Calculated properties

* Si2 W1 (I4/mmm), freestanding 0.39 nm (001) film, 3 atomic planes, both surfaces ending in Si 1.29 Å above the adjacent W plane as cut, current in the [010] direction at 300 K, from atomic-sphere projections: r2SCAN meta-GGA (remark: a lower magnetic state may have been missed) proportion of the total ballistic conductance G_bal in atomic plane 1 from the top (a plane of silicon) 15.1 %, proportion of the total ballistic conductance G_bal in atomic plane 2 from the top (a plane of tungsten) 69.8 %
* Co1 Si2 (Fm-3m), freestanding 0.75 nm (110) film, 4 atomic planes, ordered array of 5 H adatoms per nm² on the upper surface, at 300 K, current flow in the [1-10] direction, resolved by projecting onto atom-centered spheres: r2SCAN meta-GGA ballistic conductance fraction on the H adatoms 0.3 %, G_layer/G_total (ballistic, layer 1 from the top, Co/Si) 25.5 %, G_layer/G_total (ballistic, layer 2 from the top, Co/Si) 19.4 %, G_layer/G_total (ballistic, layer 3 from the top, Co/Si) 20.7 %, G_layer/G_total (ballistic, layer 4 from the top, Co/Si) 34.1 %
* NiAl (Pm-3m), free-standing 0.74 nm thick (111) film, 9 atomic layers, both faces Al-terminated, with 7.1 H atoms/nm² adsorbed in an ordered layer on the top face, 300 K, current along [10-1], by projection on atomic spheres: r2SCAN meta-GGA proportion of the total ballistic conductance G_bal in atomic plane 6 from the top (a plane of nickel) 24.6 %, proportion of the total ballistic conductance G_bal in atomic plane 7 from the top (a plane of aluminum) 2.7 %, proportion of the total ballistic conductance G_bal in atomic plane 8 from the top (a plane of nickel) 15.7 %, proportion of the total ballistic conductance G_bal in atomic plane 9 from the top (a plane of aluminum) 2.7 %
* Al1 Co1 (Pm-3m), freestanding 0.42 nm (100) film, conduction along [010] at 300 K, decomposed by atomic-sphere projection, 3 layers of atoms, each face ending in aluminum: DFT (PBEsol) proportion of the total ballistic conductance G_bal in atomic plane 1 from the top (a plane of aluminum) 10.8 %, proportion of the total ballistic conductance G_bal in atomic plane 2 from the top (a plane of cobalt) 78.5 %
* MoP (P-6m2), free-standing 1.58 nm diameter [2-1-10] nanowire, 44 atoms per repeat, as Mo22P22, 300 K, current along the wire, by projection on atomic spheres: r2SCAN meta-GGA (remark: magnetic here, unlike the bulk, perhaps spuriously; functionals differ widely on its moments; the k-mesh may miscount a channel) G_undercoordinated/G_total (ballistic) 48.0 %
* Cu (Fm-3m), freestanding 1.86 nm (111) film, 9 atomic planes, ordered array of 9 N adatoms per nm² on the upper surface, at 300 K, current flow in the [10-1] direction, resolved by projecting onto atom-centered spheres: r2SCAN meta-GGA (remark: the adsorbed layer is unstable against desorbing as molecules) ballistic conductance fraction on the N adatoms 6.3 %, G_layer/G_total (ballistic, layer 1 from the top) 10.5 %, G_layer/G_total (ballistic, layer 2 from the top) 8.6 %, G_layer/G_total (ballistic, layer 3 from the top) 10.9 %, G_layer/G_total (ballistic, layer 4 from the top) 10.5 %, G_layer/G_total (ballistic, layer 5 from the top) 10.6 %
* Rh1 Si1 (P213), freestanding 0.54 nm (111) film, 8 atomic planes, asymmetric terminations, upper face ending in Rh and truncated 0.81 Å above the next Si plane, 300 K, conduction in the [10-1] direction, site-projected within atomic spheres: r2SCAN meta-GGA proportion of the total ballistic conductance G_bal in atomic plane 1 from the top (a plane of rhodium) 6.1 %, proportion of the total ballistic conductance G_bal in atomic plane 2 from the top (a plane of silicon) 4.1 %, proportion of the total ballistic conductance G_bal in atomic plane 3 from the top (a plane of rhodium) 36.8 %, proportion of the total ballistic conductance G_bal in atomic plane 4 from the top (a plane of silicon) 0.7 %, proportion of the total ballistic conductance G_bal in atomic plane 5 from the top (a plane of rhodium) 11.7 %, proportion of the total ballistic conductance G_bal in atomic plane 6 from the top (a plane of silicon) 5.2 %
* Os (P63/mmc), free-standing 1.24 nm diameter [0001] nanowire, 37 atoms per repeat, 300 K, current along the wire, by projection on atomic spheres: r2SCAN meta-GGA (remark: magnetic here, unlike the bulk, perhaps spuriously; functionals differ widely on its moments; the k-mesh may miscount a channel) G_undercoordinated/G_total (ballistic) 72.0 %
* Al1 Rh1 (Pm-3m), free-standing [100] nanowire (d = 1.46 nm), periodic Al19Rh19 cell of 38 atoms, current parallel to the wire at 300 K, weighted by atomic-sphere projections: r2SCAN meta-GGA G_undercoordinated/G_total (ballistic) 72.0 %
* RuAl (Pm-3m), free-standing 1.48 nm thick (110) film, 7 atomic layers, 300 K, current along [001], by projection on atomic spheres: r2SCAN meta-GGA (remark: magnetic here, unlike the bulk, perhaps spuriously; functionals differ widely on its moments) G_layer/G_total (ballistic, layer 1 from the top, Al/Ru) 14.8 %, G_layer/G_total (ballistic, layer 2 from the top, Al/Ru) 14.0 %, G_layer/G_total (ballistic, layer 3 from the top, Al/Ru) 13.9 %, G_layer/G_total (ballistic, layer 4 from the top, Al/Ru) 14.7 %
* Co1 Si1 (P213), freestanding 0.66 nm (100) film, 12 atomic layers, both faces Co/Si-terminated and cut 0.87 Å above the next Co/Si layer, with 5.2 O atoms/nm² adsorbed in an ordered layer on the top face, 300 K, current along the less conductive in-plane <100> axis, by projection on atomic spheres: r2SCAN meta-GGA (remark: magnetic here, unlike the bulk, perhaps spuriously) proportion of the total ballistic conductance G_bal in atomic plane 6 from the top (a plane of silicon) 1.2 %, proportion of the total ballistic conductance G_bal in atomic plane 7 from the top (a plane of silicon) 1.1 %, proportion of the total ballistic conductance G_bal in atomic plane 8 from the top (a plane of cobalt) 12.7 %, proportion of the total ballistic conductance G_bal in atomic plane 9 from the top (a plane of cobalt) 20.6 %, proportion of the total ballistic conductance G_bal in atomic plane 10 from the top (a plane of silicon) 2.8 %, proportion of the total ballistic conductance G_bal in atomic plane 11 from the top (a plane of silicon) 2.2 %
* Al (Fm-3m), freestanding 1.79 nm (100) film, 9-layer slab at 300 K, current in the [011] direction, from site projections within atomic spheres: r2SCAN meta-GGA G_layer/G_total (ballistic, layer 1 from the top) 12.5 %, G_layer/G_total (ballistic, layer 2 from the top) 10.4 %, G_layer/G_total (ballistic, layer 3 from the top) 11.0 %, G_layer/G_total (ballistic, layer 4 from the top) 10.8 %, G_layer/G_total (ballistic, layer 5 from the top) 10.8 %
* TiSi2 (Fddd), free-standing 0.64 nm thick (001) film, with a the shortest axis and c the longest, 3 atomic layers, with 5.1 H atoms/nm² adsorbed in an ordered layer on the top face, 300 K, current along [1-10], by projection on atomic spheres: r2SCAN meta-GGA ballistic conductance fraction on the H adatoms 0.4 %, G_layer/G_total (ballistic, layer 1 from the top, Ti/Si) 34.9 %, G_layer/G_total (ballistic, layer 2 from the top, Ti/Si) 26.2 %, G_layer/G_total (ballistic, layer 3 from the top, Ti/Si) 38.5 %
* N1 Ta1 (P-6m2), freestanding 1.01 nm (0001) film, conduction along [11-20] at 300 K, decomposed by atomic-sphere projection, 7 layers of atoms, each face ending in tantalum: r2SCAN meta-GGA (remark: magnetic here, unlike the bulk, perhaps spuriously; functionals differ widely on its moments; another spin state competes) proportion of the total ballistic conductance G_bal in atomic plane 7 from the top (a plane of tantalum) 43.4 %
* Pt (Fm-3m), free-standing [110] nanowire (d = 0.98 nm), 14-atom repeat unit, axial transport at 300 K, atomic-sphere projection: DFT (PBEsol) G_undercoordinated/G_total (ballistic) 67.0 %
* Rh (Fm-3m), freestanding 1.14 nm (100) film, 6 atomic planes, ordered array of 6.9 N adatoms per nm² on the upper surface, at 300 K, current flow in the [011] direction, resolved by projecting onto atom-centered spheres: r2SCAN meta-GGA G_layer/G_total (ballistic, layer 6 from the top) 18.7 %
* Ir (Fm-3m), freestanding 0.68 nm (110) film, 5 atomic planes, ordered array of 9.5 F adatoms per nm² on the upper surface, at 300 K, current flow in the [1-10] direction, resolved by projecting onto atom-centered spheres: r2SCAN meta-GGA (remark: magnetic here, unlike the bulk, perhaps spuriously; functionals differ widely on its moments) ballistic conductance fraction on the F adatoms 2.3 %, G_layer/G_total (ballistic, layer 1 from the top) 20.6 %, G_layer/G_total (ballistic, layer 2 from the top) 18.5 %, G_layer/G_total (ballistic, layer 3 from the top) 16.3 %, G_layer/G_total (ballistic, layer 4 from the top) 18.8 %, G_layer/G_total (ballistic, layer 5 from the top) 23.4 %
* Ni1 Si2 (Fm-3m), freestanding 1.24 nm (111) film, 12 atomic planes, both surfaces ending in Si 0.78 Å above the adjacent Ni plane as cut, ordered F overlayer adsorbed on the upper surface at 8 atoms nm⁻², current in the [10-1] direction at 300 K, from atomic-sphere projections: r2SCAN meta-GGA proportion of the total ballistic conductance G_bal in atomic plane 6 from the top (a plane of silicon) 2.9 %, proportion of the total ballistic conductance G_bal in atomic plane 7 from the top (a plane of silicon) 4.8 %, proportion of the total ballistic conductance G_bal in atomic plane 8 from the top (a plane of nickel) 13.0 %, proportion of the total ballistic conductance G_bal in atomic plane 9 from the top (a plane of silicon) 3.8 %, proportion of the total ballistic conductance G_bal in atomic plane 10 from the top (a plane of silicon) 3.6 %, proportion of the total ballistic conductance G_bal in atomic plane 11 from the top (a plane of nickel) 20.4 %
* Al2 Cu1 (I4/mcm), freestanding 3.96 nm (110) film, 37 atomic layers, symmetric Al termination, as-cut d_12 = 1.35 Å to the subsurface Al layer, T = 300 K, I ∥ [001], atomic-sphere projection: r2SCAN meta-GGA proportion of the total ballistic conductance G_bal in atomic plane 7 from the top (a plane of copper) 6.0 %, proportion of the total ballistic conductance G_bal in atomic plane 8 from the top (a plane of aluminum) 1.2 %, proportion of the total ballistic conductance G_bal in atomic plane 9 from the top (a plane of aluminum) 2.5 %, proportion of the total ballistic conductance G_bal in atomic plane 10 from the top (a plane of aluminum) 1.1 %, proportion of the total ballistic conductance G_bal in atomic plane 11 from the top (a plane of copper) 6.0 %, proportion of the total ballistic conductance G_bal in atomic plane 12 from the top (a plane of aluminum) 1.2 %
* As1 Ta1 (I41md), free-standing [110] nanowire (d = 0.95 nm), periodic Ta10As10 cell of 20 atoms, current parallel to the wire at 300 K, weighted by atomic-sphere projections: r2SCAN meta-GGA (remark: partly reconstructed from the ideal cut; gapped, so only thermal carriers conduct and the value is very unsure) G_undercoordinated/G_total (ballistic) 75.0 %
* W (Im-3m), free-standing 1.19 nm diameter [111] nanowire, 19 atoms per repeat, 300 K, current along the wire, by projection on atomic spheres: r2SCAN meta-GGA G_undercoordinated/G_total (ballistic) 80.0 %
* Ni1 Si1 (Pnma), freestanding 1.17 nm (010) film, 7 atomic planes, ordered array of 3.5 O adatoms per nm² on the upper surface, at 300 K, current flow in the [100] direction, resolved by projecting onto atom-centered spheres: r2SCAN meta-GGA ballistic conductance fraction on the O adatoms 1.1 %, G_layer/G_total (ballistic, layer 1 from the top, Ni/Si) 14.1 %, G_layer/G_total (ballistic, layer 2 from the top, Ni/Si) 13.0 %, G_layer/G_total (ballistic, layer 3 from the top, Ni/Si) 13.1 %, G_layer/G_total (ballistic, layer 4 from the top, Ni/Si) 13.0 %, G_layer/G_total (ballistic, layer 5 from the top, Ni/Si) 12.9 %
* Mo1 Si2 (I4/mmm), freestanding 0.59 nm (101) film, 6 atomic planes, both surfaces ending in Si 0.99 Å above the adjacent Mo plane as cut, ordered F overlayer adsorbed on the upper surface at 7.4 atoms nm⁻², current in the [010] direction at 300 K, from atomic-sphere projections: r2SCAN meta-GGA proportion of the total ballistic conductance G_bal in atomic plane 6 from the top (a plane of silicon) 10.6 %
* Al1 Ir1 (Pm-3m), freestanding 3.03 nm (111) film, conduction along [10-1] at 300 K, decomposed by atomic-sphere projection, 35 layers of atoms, each face ending in aluminum: r2SCAN meta-GGA proportion of the total ballistic conductance G_bal in atomic plane 31 from the top (a plane of aluminum) 0.2 %, proportion of the total ballistic conductance G_bal in atomic plane 32 from the top (a plane of iridium) 5.7 %, proportion of the total ballistic conductance G_bal in atomic plane 33 from the top (a plane of aluminum) 0.8 %, proportion of the total ballistic conductance G_bal in atomic plane 34 from the top (a plane of iridium) 10.6 %, proportion of the total ballistic conductance G_bal in atomic plane 35 from the top (a plane of aluminum) 1.5 %